Simulation summary

A substitutional B impurity at the N site in beta-trisilicon tetranitride (space group P6_3/m) (on the 2c lattice site with fractional coordinates 1/3, 2/3, 0.25) was studied in HSE06, where its full width at half maximum of the emission band at 300 K for hole capture at charge -1 equals 0.70 eV.
Within HSE06, rhenium oxide tetrafluoride(20-1) surface (space group C2/c) (terminated by F over OF, from the bulk band edges) is found to have an electron affinity (EA) of 5.28 eV.
Ag2PbIrCl8 (space group P2/m) was studied in r2SCAN+rVV10, where its layer thickness z_max − z_min from atomic coordinates equals 3.04 Å, its basal spacing of the crystal equals 5.43 Å and its minimum interlayer atom–atom distance equals 3.47 Å.
Within r2SCAN+rVV10, the (001) surface of RbGd2CuSe4 (space group Cmcm) (ending in half a plane of RbCuSe over Se) is found to have an outward displacement of the outermost Cu atoms relative to the slab centre of -0.32 Å, an outward displacement of the outermost Se atoms relative to the slab centre of 0.11 Å and an outward displacement of the outermost Rb atoms relative to the slab centre of -0.24 Å.
A self-trapped hole in Sn2Zn2As3P (space group C2) was studied in r2SCAN+rVV10 (remark: no self-trapped carrier was found), where its E_trap equals 0.00 eV.
Interstitial H in AgBiP2Se6 (space group R-3) (in the growth that favours it most) was studied in r2SCAN+rVV10 with HSE06 band edges, where its formation energy (charge +1, Fermi level at VBM) equals 0.44 eV and its formation energy (charge -1, Fermi level at VBM) equals 2.22 eV.
Within r2SCAN, a neutral O vacancy in breyite (monocalcium silicate) (2i site at (0.25, 0.9, 0.61), O-rich conditions) is found to have a formation energy of 5.84 eV.
Within r2SCAN with HSE06 band edges, interstitial H in GaAl4P5 (space group Imm2) is found to have a transition level ε(−1/+1) measured from the VBM of 1.32 eV and a transition level ε(−1/+1) measured down from the CBM of 0.95 eV.